We ran BEEF-vdW on Cr substituting for Ti in TiAu4 (C2/m) (1 in 6) (remark: doubtful: it includes the strain energy of another functional's geometry) and found that its substitution energy is 1.14 eV.

When CoNi3Pt4Se16 (P1) is calculated with r²SCAN, the density of states within about 0.4 eV of the Fermi level is 0.299 states/eV per atom.